hexagonal Mo₂Nb₃N₅ (P6̄m2, No. 187) was studied in r²SCAN, where its density of states within about 0.2 eV of the Fermi energy equals 0.402 states/eV per atom.
Ti2TaCN2 (Imm2) was studied in GGA-PBEsol, where its density of states within about 0.2 eV of the Fermi energy equals 0.364 states/eV per atom, its Hill shear modulus equals 201.1 GPa, its VRH Young's modulus equals 494.4 GPa, its Drude plasma energy ħω_p averaged over directions equals 6.783 eV, its direction-averaged resistivity scaling figure of merit (ρ_0λ) equals 7.735 10⁻¹⁶ Ω m² and its Poisson's ratio ν_H in the Hill approximation equals 0.229.
TaWCo4 (Cmmm) was studied in r²SCAN (remark: doubtful: it relaxed to a cell whose proportions differ from the given one's by over 8%), where its density of states within about 0.2 eV of the Fermi energy equals 0.693 states/eV per atom, its spin polarization near the Fermi level equals -24.21 %, its Hill shear modulus equals 77.23 GPa, its VRH Young's modulus equals 207.3 GPa, its largest atomic spin magnetic moment equals 1.611 μB and its Poisson's ratio ν_H in the Hill approximation equals 0.342.
rhombohedral Lu₂SiS (R3̄m, No. 166) was studied in HSE, where its density of states within about 0.2 eV of the Fermi energy equals 0.170 states/eV per atom, its avg. Fermi velocity v_F equals 6.082 10⁵ m/s, its Hill shear modulus equals 48.44 GPa, its VRH Young's modulus equals 119.0 GPa, its elastic stiffness constant C11 equals 122.7 GPa and its elastic stiffness constant C12 equals 43.98 GPa.
Measurements on FeGe2 (I4/mcm) at ambient pressure find an ordered moment of 1 μB (for Fe, 4.2 K, approximate). Within GGA-PBEsol, CuAl2-type iron digermanide (at p = 9 GPa) is found to have a density of states within about 0.2 eV of the Fermi energy of 0.496 states/eV per atom, a spin polarization near the Fermi level of -32.59 % and a largest atomic spin magnetic moment of 1.058 μB.
tetragonal FeRh₃Al₂ (P4/mmm, No. 123) was studied in HSE, where its density of states within about 0.2 eV of the Fermi energy equals 0.253 states/eV per atom, its spin polarization near the Fermi level equals -35.28 %, its Hill shear modulus equals 97.73 GPa, its VRH Young's modulus equals 254.7 GPa, its elastic stiffness constant C11 equals 301.1 GPa and its elastic stiffness constant C12 equals 174.4 GPa.
Within rMS-RPBEl, orthorhombic TaCo₃ (Pmmn, No. 59) is found to have a density of states within about 0.2 eV of the Fermi energy of 0.787 states/eV per atom, a spin polarization near the Fermi level of -36.52 % and a largest atomic spin magnetic moment of 1.348 μB.
Within r²SCAN, orthorhombic TaZr₂Mn (Immm, No. 71) (at the lattice parameters of TaNb₂Mn) is found to have a density of states within about 0.2 eV of the Fermi energy of 0.843 states/eV per atom and an avg. Fermi velocity v_F of 3.933 10⁵ m/s.
Within r²SCAN, Ti2VSn (P4/mmm) is found to have a density of states within about 0.2 eV of the Fermi energy of 0.744 states/eV per atom, an avg. Fermi velocity v_F of 3.225 10⁵ m/s, a Drude plasma energy ħω_p averaged over directions of 3.723 eV, an ω_p (basal plane) of 3.658 eV, a free-carrier plasma energy in the c direction of 3.850 eV and a direction-averaged resistivity scaling figure of merit (ρ_0λ) of 12.93 10⁻¹⁶ Ω m².
tetragonal Nb₂S (P4/nmm, No. 129) (+3% [110] uniaxial strain) was studied in r²SCAN+D3(BJ), where its density of states within about 0.2 eV of the Fermi energy equals 0.627 states/eV per atom, its energy difference ΔE with respect to the unstrained lattice equals 12.96 meV atom⁻¹ and its uniaxial stress (tension positive) equals 7.813 GPa.
Within HSE, tetragonal Zn₂PS₄ (I4̄2m, No. 121) (at the lattice parameters of Cu₂PS₄) is found to have a density of states within about 0.2 eV of the Fermi energy of 0.411 states/eV per atom.
rhombohedral ordered GaP₀.₂Sb₀.₈ (R3m, No. 160) (at the lattice parameters of In₅PSb₄) was studied in HSE, where its density of states within about 0.2 eV of the Fermi energy equals 0.044 states/eV per atom.
Pd5Ag3 (Cmmm) (+1.6% uniaxial strain along [010], other dimensions held) was studied in rMS-RPBEl, where its density of states within about 0.2 eV of the Fermi energy equals 0.815 states/eV per atom, its energy difference ΔE with respect to the unstrained lattice equals 2.154 meV atom⁻¹ and its uniaxial stress (tension positive) equals 2.829 GPa.
Within r²SCAN, Ga3NPSb (P3m1) (remark: doubtful) is found to have a density of states within about 0.2 eV of the Fermi energy of 0.134 states/eV per atom.
tetragonal ordered K₀.₅Na₀.₅SnBi (P4mm, No. 99) was studied in AM05, where its density of states within about 0.2 eV of the Fermi energy equals 0.445 states/eV per atom.
Within vdW-DF2, hexagonal WCu₃ (P6₃/mmc, No. 194) (at the lattice parameters of WIr₃) is found to have a density of states within about 0.2 eV of the Fermi energy of 0.825 states/eV per atom.
hexagonal PdGaO₂ (P6₃/mmc, No. 194) was studied in MS2, where its density of states within about 0.2 eV of the Fermi energy equals 0.109 states/eV per atom.
Within mBEEF, RuRh4Al5 (P4/m) is found to have a density of states within about 0.2 eV of the Fermi energy of 0.147 states/eV per atom.
Within GGA-PBEsol, orthorhombic Y₂PdAg (Amm2, No. 38) is found to have a density of states within about 0.2 eV of the Fermi energy of 0.639 states/eV per atom, an avg. Fermi velocity v_F of 4.202 10⁵ m/s, a Hill shear modulus of 25.66 GPa, a VRH Young's modulus of 69.64 GPa, a Poisson's ratio ν_H in the Hill approximation of 0.357 and a polycrystalline longitudinal sound velocity of 4.006 km/s.
tetragonal PdCu (P4/mmm, No. 123) (at the lattice parameters of AuCu) was studied in GGA-PBEsol, where its density of states within about 0.2 eV of the Fermi energy equals 0.699 states/eV per atom and its avg. Fermi velocity v_F equals 4.562 10⁵ m/s.
Within r²SCAN, rhombohedral Mo₃N₂ (R3̄c, No. 167) is found to have a density of states within about 0.2 eV of the Fermi energy of 0.555 states/eV per atom.
Within LDA, orthorhombic SrPt₃O₆ (Cmmm, No. 65) is found to have a density of states within about 0.2 eV of the Fermi energy of 0.178 states/eV per atom.
Within GGA-PBEsol, Si3C (P-3m1) is found to have a density of states within about 0.2 eV of the Fermi energy of 0.210 states/eV per atom.
antiperovskite La₃CSn was studied in HSE, where its density of states within about 0.2 eV of the Fermi energy equals 0.398 states/eV per atom.
tetragonal V₅Mo₂ (I4/mmm, No. 139) was studied in AM05, where its density of states within about 0.2 eV of the Fermi energy equals 1.224 states/eV per atom.
Within r²SCAN, tetragonal LuZnGa₂ (P4/mmm, No. 123) is found to have a density of states within about 0.2 eV of the Fermi energy of 0.245 states/eV per atom, an avg. Fermi velocity v_F of 9.956 10⁵ m/s, a Drude plasma energy ħω_p averaged over directions of 6.184 eV, an ω_p (basal plane) of 6.085 eV, a free-carrier plasma energy in the c direction of 6.378 eV and a direction-averaged resistivity scaling figure of merit (ρ_0λ) of 13.58 10⁻¹⁶ Ω m².
Within r²SCAN, orthorhombic dititanium oxide (Cmcm, No. 63) is found to have a density of states within about 0.2 eV of the Fermi energy of 0.375 states/eV per atom, a Drude plasma energy ħω_p averaged over directions of 3.079 eV and a direction-averaged resistivity scaling figure of merit (ρ_0λ) of 20.21 10⁻¹⁶ Ω m².
Within HSE, tetragonal CaMgYZn (P4mm, No. 99) (remark: doubtful) is found to have a density of states within about 0.2 eV of the Fermi energy of 0.652 states/eV per atom.
Within LDA, Mo3Cu (Immm) is found to have a density of states within about 0.2 eV of the Fermi energy of 0.772 states/eV per atom and an avg. Fermi velocity v_F of 4.134 10⁵ m/s.
tetragonal VNb₃C₂N₂ (P4/mmm, No. 123) was studied in r²SCAN, where its density of states within about 0.2 eV of the Fermi energy equals 0.510 states/eV per atom.
Within r²SCAN, Hf2Zr2O (P4/mmm) is found to have a density of states within about 0.2 eV of the Fermi energy of 0.653 states/eV per atom, a Drude plasma energy ħω_p averaged over directions of 4.719 eV, an ω_p (basal plane) of 4.702 eV, a free-carrier plasma energy in the c direction of 4.753 eV, a direction-averaged resistivity scaling figure of merit (ρ_0λ) of 11.24 10⁻¹⁶ Ω m² and a product of resistivity and electron mean free path in the ab plane of 11.33 10⁻¹⁶ Ω m².
cubic LuPd₄In (F4̄3m, No. 216) was studied in HSE, where its density of states within about 0.2 eV of the Fermi energy equals 0.389 states/eV per atom, its Hill shear modulus equals 38.36 GPa, its VRH Young's modulus equals 104.9 GPa, its elastic stiffness constant C11 equals 170.7 GPa, its elastic stiffness constant C12 equals 112.3 GPa and its elastic stiffness constant C44 equals 46.02 GPa.